{"compound": "Fe-Co-Pt-Ni compound Fe3Co3PtNi5", "space_group": "No. 6", "system": "+2.4% uniaxial strain parallel to [001]", "method": "PET-OMat-S (machine-learned potential)", "strain-induced change in total energy [meV per atom]": 3.380, "uniaxial normal stress (compression negative) [GPa]": 3.920}